Calculated properties

Q: What does rVV10 give for trigonal ordered SiSe1.75S0.25 (P3m1)?
A: The bulk modulus K is 40 GPa.